Calculated properties

With DFT-r2SCAN, we obtain for BaRh2In2 (I4/mmm) an interband contribution to ε$_2$ at 0.5 eV of 58, an interband contribution to ε$_2$ at 0.75 eV of 58, an interband contribution to ε$_2$ at 1 eV of 47, an interband contribution to ε$_2$ at 1.25 eV of 31, an interband contribution to ε$_2$ at 1.5 eV of 27 and an interband contribution to ε$_2$ at 2 eV of 13.
With DFT-r2SCAN, we obtain for As$_4$HfNiPd$_3$TiZr (Pm) a N_5d(E$_F$) of Hf in states/(eV·Hf atom) of 0.12, a N_4d(E$_F$) of Zr in states/(eV·Zr atom) of 0.12, a N_3d(E$_F$) of Ti in states/(eV·Ti atom) of 0.28, a N_3d(E$_F$) of Ni in states/(eV·Ni atom) of 0.16, a N_4d(E$_F$) of Pd in states/(eV·Pd atom) of 0.056 and a N_4s(E$_F$) of As in states/(eV·As atom) of 0.003.
Calculations on Ti2Rh3Zn2 (C2/m) with DFT-r2SCAN yield an average interband dielectric loss factor ε″ over the 800–2500 nm band of 29.
With DFT-r2SCAN, we obtain for Ag$_2$CuPd$_5$ (I4/mmm) a volume per atom of 15 Å³ per atom.
With r2SCAN+U, we obtain for MgO$_9$V$_4$ (P4/n) an average spin moment m$_s$ per V site including the moments it induces of 1 μB.
With DFT-r2SCAN, we obtain for Ca$_2$O$_8$Ti$_3$ (P6$_3$mc) an E$_{hull}$ of 116 meV/atom, a cohesive energy per atom of 6.46 eV/atom and a mass per unit volume of 3.53 g/cm3.
Calculations on Co$_3$O$_{16}$P$_4$Sn (Pm) with r2SCAN+U yield a ΔE$_f$ of -2.0 eV/atom.
Calculations on InPt$_2$Sc (P4/mmm) with DFT-r2SCAN yield a R(450 nm) of 48 %, a R(550 nm) of 55 %, a R(633 nm) of 58 % and a R(650 nm) of 58 %.